First-principles data

- N vacancy with added F near the interface of pseudomorphic Al0.25Ga0.75N on GaN(0001), depth 1.6 Å in the GaN, Ga-polar (0001) face against Al<sub>0.25</sub>Ga<sub>0.75</sub>N, interface 1: TASK (remark: one site in one model; the same calculation in HSE06 missed its lab check) energy of the +2/0 transition level relative to the valence-band edge of GaN 2.43 eV
- the gas-phase dissociation Si(NMe2)3 → Si(NMe2)2 + NMe2: B2GP-PLYP-D3(BJ)//ωB97X-D3(BJ) (remark: not checked against measurements) bond strength (BDE, 0 K) 2.03 eV
- the reaction SiCl3CH3* → CH3* + SiCl3* on Si-terminated C54-TiSi2(111): r2SCAN+rVV10//rev-vdW-DF2 (remark: not checked against measurements) reaction energy with each species adsorbed separately -0.11 eV
- Pb solute at the Σ5(210)[001] STGB in fcc Cu, one solute per 0.86 nm² of boundary area: RPBE (remark: only its sign in r2SCAN was checked against measurements) ΔW<sub>sep</sub> per solute atom (Rice-Wang), solute at the most stable site of either fracture surface, negative for embrittlement -1.27 eV
- H-terminated Si<sub>0.75</sub>Ge<sub>0.25</sub>(001)-(2×1) apart from the reaction site, pseudomorphically strained to Si (−1.0%), reaction SiH2Cl2(g) → SiH2Cl* + Cl* (dissociative adsorption) at the two atoms of one dimer (bare Si and bare Si), slab model with a 2.36 nm² lateral cell: transition-state theory on HSE06-D3(BJ)//r2SCAN+rVV10 (remark: r2SCAN+rVV10 missed its lab check on barriers; one random arrangement of the alloy) common logarithm of the barrier-crossing frequency per free site, in s⁻¹, from the gas at 1 Torr and 400 °C 4.3, common logarithm of the barrier-crossing frequency per free site, in s⁻¹, from the gas at 1 Torr and 600 °C 3.7, common logarithm of the barrier-crossing frequency per free site, in s⁻¹, from the gas at 1 Torr and 800 °C 3.3, common logarithm of the barrier-crossing frequency per free site, in s⁻¹, from the gas at 1 Torr and 1000 °C 3.1
- bare wurtzite ZnO(10-10), reaction Zn* + BF3(g) → [1 B in Zn's place, with 1 F adsorbed]* + ZnF2(g) at a top Zn atom (originally bonded to 3 O), 1.34 nm² cell: r2SCAN+rVV10 (remark: not checked against measurements) ΔE of the conversion reaction 0.82 eV
- H at the Σ5 symmetric tilt grain boundary with [001] tilt axis and (210) GB plane in bcc Mo, lowest-energy interstitial site, one solute atom per 0.89 nm²: r2SCAN (remark: this method missed its lab check) segregation energy from interstitial solution in bulk molybdenum (negative when the solute is bound) -0.89 eV
- 2×1-reconstructed (100) face of silicon with each row consisting of identically oriented OH–Si–Si–H dimers, band of the torsion of CH3 bonded to C (mixed with the skeletal bend at Hf bonded to three N and O; skeletal bend at N bonded to two C and Hf; one mode per cell) at the reacting site after the step O-H* + Hf(NEtMe)4 → O-Hf(NEtMe)3* + HNEtMe, computational cell 1.2 nm² in area: r2SCAN+rVV10 (remark: not checked against measurements; this method's intensities are noisy on Si and Ge, and weak ones by twofold or more; the product may have lower forms) I<sub>IR</sub> per cell (E ⊥ surface) 1.3 km/mol
- the gas-phase dissociative electron attachment e⁻ + SiClBrI2 → SiClI2 + Br⁻: PBE0-D3(BJ)//ωB97X-D3(BJ) (remark: not checked against measurements) 0 K thermochemical threshold energy 0.35 eV
- Au2Ga in Cmc21, r2SCAN structure, axes a < c < b: PBEsol areal ballistic conductance for transport normal to the (001) plane 0.284 ×10¹⁵ S/m², areal ballistic conductance for transport normal to the (100) plane 0.323 ×10¹⁵ S/m², areal ballistic conductance for transport normal to the (010) plane 0.301 ×10¹⁵ S/m², areal ballistic conductance for transport normal to the (110) plane 0.321 ×10¹⁵ S/m², areal ballistic conductance for transport normal to the (101) plane 0.313 ×10¹⁵ S/m², areal ballistic conductance for transport normal to the (011) plane 0.290 ×10¹⁵ S/m²
- gaseous GaCl2I: PBE0-D3(BJ) d_Ga-Cl (central atom-ligand bond) 2.111 Å, d_Ga-I (central atom-ligand bond) 2.443 Å, partial charge on the central Ga from IAO population analysis 0.65 e, q(Ga) of the central atom from Bader analysis 1.44 e
- gas-phase EI fragmentation pathway W(C<sub>6</sub>H<sub>6</sub>)(CO)<sub>3</sub> + e⁻ → [W(C<sub>6</sub>H<sub>6</sub>)(CO)<sub>2</sub>]⁺ + CO + 2e⁻: B2GP-PLYP-D3(BJ)//ωB97X-D3(BJ) (remark: not checked against measurements) 0 K thermochemical threshold energy 9.72 eV
- the gas-phase dissociative ionization e⁻ + TaF4(NHMe) → TaF3(NHMe) + F⁺ + 2 e⁻: ωB97M-V//ωB97X-D3(BJ) (remark: not checked against measurements) 0 K thermochemical threshold energy 23.69 eV
- polar orthorhombic (Pca21) HfO<sub>2</sub> with Ba on 3.12% of the cation sites and compensating vacancies on 1.56% of the O sites, (111) film, ε<sub>xx</sub> = ε<sub>yy</sub> = +3%, single SQS cell (Hf<sub>31</sub>BaO<sub>63</sub>): r2SCAN+rVV10 (remark: not checked against measurements) calculated band-gap energy (counting any defect levels) 4.53 eV
- amorphous mixed oxide of indium, gallium and zinc in the atomic proportions 1:3:2, Ga atom (bonded to 5 O; 3.55 Å from the defect) at an O vacancy holding one H (charge +1; as H on metal; the missing O was bonded to 3 Ga and 1 Zn; nearest metals Ga at 1.8 Å, Ga at 2.2 Å, Ga at 2.3 Å, Zn at 2.3 Å and Ga at 2.9 Å): r2SCAN (remark: not checked against measurements; a learned potential made the glass; without the cell's charged background, about 0.2 eV higher per unit of positive charge; with the core hole its sign may differ) initial-state Ga 1s core-level binding energy shift relative to the Ga average in the defect-free film 0.22 eV, change in the atom's initial-state Ga 1s binding energy on introducing the defect 0.18 eV
- the aqueous cleavage of the Ge-H bond of GeH(GeH3)2-H (a cluster model of germanium) by water, 2 further explicit waters, in pure water, direct path with no adduct: ωB97M-V/SMD//B3LYP-D4 (remark: this method missed its lab check) electronic energy of the pre-reaction complex with respect to the separated reactants -22.7 kJ/mol, electronic energy of the transition state relative to the separated reactants (Ge-O forms, Ge-H breaks and H transfer) 166.3 kJ/mol, ΔE<sub>el</sub>(separated reactants → product complex) 1.3 kJ/mol